Calculated properties

In the lab, Co (Fm-3m) shows a mean surface energy of 2.282 J/m² (high temperature, near melting point). With GGA-PBEsol, we obtain for the (01-16) face of hexagonal cobalt metal [P63/mmc, #194] (off-cut from (0001), not reconstructed) (remark: not checked against measurements) a surface formation energy of 2.88 J m⁻².
Calculations on the reaction CF3SO3H(g) + e⁻ → CF2SO2OH⁺(g) + F(g) + 2e⁻ (parent molecule: trifluoromethanesulfonic acid) with PBE0-D3(BJ)//ωB97X-D3(BJ) (remark: not checked against measurements) yield a 0 K thermochemical limit for the reaction of 14.10 eV.
Calculations on the Br⁻ + TaBr4⁺ ion-pair channel of gas-phase TaBr5 under electron impact with B2GP-PLYP-D3(BJ)//ωB97X-D3(BJ) (remark: not checked against measurements) yield a 0 K thermochemical limit for the reaction of 6.51 eV.
Calculations on TiO2 in the rutile structure with Mg on 1 of the Ti sites and H on 2 of the interstitial sites in 16 formula units (minimum-energy configuration among those sampled, fully optimized, P-1 symmetry, axes as in undistorted rutile, ordered a ≤ b) with LDA (remark: not checked against measurements; the rutile cell can't hold a distortion that may lower it) yield an a of 4.490 Å, a b lattice parameter of 4.649 Å, a unit-cell edge length c of 2.925 Å, a volume per f.u. of 30.53 Å3 and a largest deviation of α, β or γ from 90° of 0.5 °.
With LAK on r2SCAN geometries, we obtain for an O atom (bonded to 2 Ga and 1 Zn at 1.83 to 2.00 Å) in amorphous InGaZnO4 (cooled at 270 K/ps) (defect-free, quenched sample 7) (remark: such values missed their lab check; a learned potential made the glass) a ¹⁷O quadrupolar coupling constant C_Q of 5.25 MHz.
With r2SCAN-D4//ωB97X-D3(BJ), we obtain for bond breaking in a free OsI molecule to give neutral Os and I atoms (remark: not checked against measurements; an electronic state is unsure) a bond dissociation energy at 0 K of 2.79 eV.
Calculations on the 3-cation-layer brookite TiO2(010) slab in vacuum (indices defined for lattice constants 9.2, 5.4, 5.1 Å, nothing adsorbed) with r2SCAN+rVV10 (remark: not checked against measurements; the k-mesh can miss a band edge) yield a mean ionization potential (IP) of the top and bottom surfaces of 7.83 eV, a χ (mean of both faces) of 4.31 eV and a calculated band gap Eg (counting any surface states) of 3.53 eV.
Calculations on gaseous Mo(C4H6)(CO)3 (name: (butadiene)tricarbonylmolybdenum) with PBE0-D3(BJ)//ωB97X-D3(BJ) (remark: not checked against measurements) yield an ionization energy without geometry relaxation of 7.74 eV, an adiabatic ionization energy of 7.47 eV, a vertical electron affinity of 1.38 eV, an adiabatic electron affinity of 1.72 eV and a vertical detachment energy (VDE) of the anion of 1.98 eV.
With ωB97M(2)//PBE0-D3(BJ), we obtain for the gas-phase reaction AlH2(CH3CH(CH3)O) → AlH3 + CH3C(CH3)O (remark: the same calculation in ωB97M-V missed its lab check) a reaction enthalpy at 298 K of 185.7 kJ/mol.
Calculations on the gas-phase reaction LaCp2(iPr) → LaCp2 + iPr with PBE0-D3(BJ) (remark: not checked against measurements) yield a bond dissociation enthalpy, ΔH_298 of 222.9 kJ/mol and a reaction entropy at 298 K and 1 bar of 192 J/(mol K).
Calculations on the dissociation of adsorbed SiH4 into adsorbed SiH3 and H on O-precovered Ru(0001) (7.9 O atoms per nm²) (1.02 nm² surface supercell) with rev-vdW-DF2 (remark: this method missed its lab check on clean surfaces' barriers) yield an activation barrier for the back reaction starting from separately adsorbed products of 0.08 eV and a TS energy vs. gas-phase reactant of -1.84 eV.
Calculations on atomic N adsorbed on bare Mo(110) (coverage 0.89 per nm²) with vdW-DF2 (remark: the same calculation in r2SCAN+rVV10 missed its lab check) yield an adsorption energy (negative if bound) of -6.57 eV and an adsorption energy referenced to half a gas-phase N2 molecule of -1.45 eV.
With LC-ωPBE-D3(BJ)/SMD//B3LYP-D4, we obtain for the aqueous cleavage of the Si-O bond of Si(CH3)2(OSi(CH3)3)-OSi(CH3)3 by acid hydrolysis with H3O⁺ (direct mechanism with no adduct intermediate, 3 additional explicit waters, etchant concentration 1 mol/L) (remark: this method missed its lab check; probably too high, as the hydronium must stay beside the bond) a Gibbs free energy of the reactant complex relative to the separated reactants at 25 °C of 23.7 kJ/mol and a Gibbs free energy change from the separated reactants to the product complex at 25 °C of 36.6 kJ/mol.
With r2SCAN + spin-orbit coupling, we obtain for orthorhombic La3 Ni4 Si4 [Immm, #71] (r2SCAN-relaxed structure, a < b < c) an average Fermi velocity of 3.40 ×10⁵ m/s.
Calculations on transfer of one H atom from adsorbed cyclo[CH2CH2CH2CH2CH2CH2] to the surface, giving cyclo[CH2CH2CH2CH2CH2CH]*, on the silicon-terminated (110) facet of Mo3Si with harmonic transition-state theory on rev-vdW-DF2 (remark: this method missed its lab check on barriers; the barrier may be too low, as DFT didn't follow the whole path) yield a 200 °C forward rate constant, log10(k/s⁻¹) of 0.1, a 300 °C forward rate constant, log10(k/s⁻¹) of 2.2, a 400 °C forward rate constant, log10(k/s⁻¹) of 3.7, a log10 of the reverse rate constant in s⁻¹ at 300 °C, per site at unit coverages of 4.1 and a log10 γ at 300 °C, γ = reaction probability per gas-surface collision of -9.0.
Calculations on an ordered monolayer of the thiol C6H6S (R-SH → RS* + H*, R = phenyl, H* on a surface anion) on bare monoclinic HfO2(-111) substrate with rev-vdW-DF2 (remark: not checked against measurements; a small difference, which magnifies errors; at one density or more, protons moved, so the layer isn't quite the equation's product) yield a reaction energy per additional molecule as coverage goes from 2.29 to 4.58 nm⁻² (negative if favourable) of -0.6 eV.
With r2SCAN ΔSCF, we obtain for an O atom (bonded to 4 Al at 1.91 to 1.98 Å; 4.7 Å into the amorphous Al2O3 from the electrode's outer plane) in a stack of Ru/a-Al2O3/Ru junction with (0001)-oriented electrodes (remark: atoms' shifts narrowly missed their lab check; one small model of the interface; the stack has a lower, rebuilt form; the oxide's binding energies are probably too high) a Fermi-level-referenced O 1s binding energy (calibrated with one measured line) of 531.78 eV.
Calculations on the C2F3 + Br⁺ dissociation channel of isolated C2F3Br⁺ (parent molecule: bromotrifluoroethylene) with ωB97M-V//ωB97X-D3(BJ) (remark: not checked against measurements) yield an E_diss at 0 K of 5.79 eV.
With PBEsol + Landauer transport, we obtain for the asymmetric 81° grain boundary (4 -1 -3)/(2 -1 -15) in D023 Al3Zr (remark: the same calculation in r2SCAN missed its lab check on pure metals' clean boundaries; a form of nearly equal energy has another resistance) a RA product of 3.20 fΩ m², a 1 − T̄ for electrons incident from the (4 -1 -3) grain (T̄ = mean transmission probability) of 60.6 %, a 1 − T̄ for electrons incident from the (2 -1 -15) grain (T̄ = mean transmission probability) of 49.6 % and a G/A (Landauer) of 0.1720 ×10¹⁵ S/m².
With r2SCAN (VASP), we obtain for substitutional Hf on the Al site at the (111) intrinsic stacking fault in cubic aluminium [Fm-3m, #225] a Bader charge of Hf at the site nearest the fault plane of 0.7 e, a distance from Hf on the site closest to the fault plane to its nearest Al neighbor of 2.841 Å, an off-center displacement of Hf at the site closest to the fault plane of 0.09 Å, a Bader charge on Hf in the bulk-like region far from the fault of 0.6 e, a shortest Hf–Al bond length far from the fault of 2.855 Å and a Hf off-site displacement (far from the fault plane) of 0.00 Å.
With GGA-PBEsol, we obtain for La-substituted wurtzite GaN (33.3% cation-site substitution) (stress-free, Ga32La16N48 SQS supercell, one configuration, monodomain) (remark: the same calculation in r2SCAN+rVV10 missed its lab check) a piezoelectric charge constant d33 of 16.8 pm/V, a piezoelectric charge constant d31 of -11.1 pm/V, a piezoelectric charge constant d15 of -23.6 pm/V and an effective piezoelectric coefficient d33,f of a clamped film along c of 5.70 pm/V.
With B2GP-PLYP-D3(BJ)//ωB97X-D3(BJ), we obtain for the gas-phase dissociative electron attachment e⁻ + SnH2(OMe) → SnH(OMe)⁻ + H (remark: not checked against measurements) a 0 K thermochemical limit for the reaction of 0.52 eV.
Calculations on a Cl atom (in Cl3GeH2HfO3; bonded to Hf; accepting an H bond from O; one of 3 alike) of the adsorbed product of the step Ge-O-H* + HfCl4 → Ge-O-HfCl3* + HCl (earlier: GeCl4 binds at O-H and loses Cl as HCl, then H2O replaces the grafted group's Cl with OH, releasing HCl (three times)) on SiO2(101) (α-cristobalite, single SiOH: 4.9 nm⁻²) (coverage = 0.61/nm2) with HSE06 ΔSCF on r2SCAN+rVV10 geometries (remark: not checked against measurements; the product may have lower forms) yield a Cl 2p3/2 core-level shift with respect to Hf-bound Cl in gaseous HfCl4 of -1.58 eV.
Calculations on outward hopping of N atoms at the Al3Sc(111) surface with Al/Sc termination (4 N adatoms per cell (4.6 per nm²), the least tightly bound one going from its lowest-energy absorbed state 2.15–4.3 Å deep to the lowest-energy one up to 2.15 Å deep, the rest staying on the surface) with RPBE on rescaled rev-vdW-DF2 geometries (remark: not checked against measurements) yield an energy barrier for the entire pathway, neglecting zero-point vibrational energy of 0.96 eV.
Calculations on an O atom (bonded to 1 In, 1 Ga and 1 Zn at 1.79 to 2.07 Å) in In-Ga-Zn oxide (amorphous, 5:1:6 metal atomic ratio) (quenched sample no. 3, free of defects) with r2SCAN with semicore states (remark: such values missed their lab check; a learned potential made the glass) yield a ¹⁷O quadrupolar coupling constant C_Q of 5.77 MHz.
With scalar-relativistic MP2, we obtain for the Cu + Nb system (two neutral atoms in free space) (collision treated classically, repulsive wall only, lowest state found, as a function of relative translational energy) (remark: not checked against measurements; less sure, as one determinant describes the pair poorly) a diffusion cross section at 100 eV of 3.84 Å², a diffusion cross section at 300 eV of 2.43 Å², a diffusion cross section at 1000 eV of 1.38 Å² and a diffusion cross section at 3000 eV of 0.743 Å².
Calculations on the O⁻ + RuI2⁺ ion-pair channel of gas-phase RuOI2 under electron impact with ωB97M-V//ωB97X-D3(BJ) (remark: not checked against measurements; a ground state's spin is unsure) yield a 0 K thermochemical limit for the reaction of 11.79 eV.
With scalar-relativistic CCSD(T), we obtain for the F + Sb system (two neutral atoms in free space) (collision treated classically, repulsive wall only, lowest state found, as a function of relative translational energy) (remark: not checked against measurements) a diffusion cross section at 100 eV of 3.25 Å², a diffusion cross section at 300 eV of 1.96 Å², a diffusion cross section at 1000 eV of 0.960 Å² and a diffusion cross section at 3000 eV of 0.446 Å².
Calculations on e + SiH2(OH)2 → OH + SiH2(OH)+ + 2e (dissociative ionization, gas phase) with r2SCAN-D4//ωB97X-D3(BJ) (remark: not checked against measurements) yield a 0 K thermochemical limit for the reaction of 12.82 eV.
With rev-vdW-DF2, we obtain for the reaction SiCl3I* → SiCl2I* + Cl* on Ru/Si-terminated CsCl-type RuSi(110) (remark: this method missed its lab check; only an estimate, as no saddle converged) a forward barrier Ea,fwd, referenced to the adsorbed reactant of 0.13 eV and a TS energy vs. gas-phase reactant of -0.61 eV.
Calculations on the breaking of the Ge-Sn bond in a cluster model of GeSn, GeH2(OH)-SnH3, on reaction with F⁻ in the aqueous phase (direct mechanism with no adduct intermediate, 3 additional explicit waters, etchant concentration 1 mol/L) with r2SCAN-D4/SMD//B3LYP-D4 (remark: this method missed its lab check; the change with temperature is unreliable) yield a log10 of the Eyring rate constant per bond (s⁻¹) at 80 °C and 1 M etchant of -5.3.
With scalar-relativistic ωB97M-V, we obtain for an isolated pair of neutral Kr and Ba atoms (lowest electronic state found, classical scattering by the repulsive part of the potential, by centre-of-mass energy) (remark: not checked against measurements) a diffusion cross section at 100 eV of 6.07 Å², a diffusion cross section at 300 eV of 3.57 Å², a diffusion cross section at 1000 eV of 1.87 Å² and a diffusion cross section at 3000 eV of 0.982 Å².